Simulation summary

DFT-r2SCAN gives TiAl3-type Pt₃V a lightness (L*) of 84, a CIELAB a* (+ red, − green) of -2, a CIE b* of 0.00 and a chroma in the CIE L*a*b* colour space of 2.

DFT-r2SCAN predicts that monoclinic Bi₂IrMg₈ (C2/m) has a lightness (L*) of 80, a CIELAB a* (+ red, − green) of 2, a CIE b* of 0.00 and a chroma in the CIE L*a*b* colour space of 2.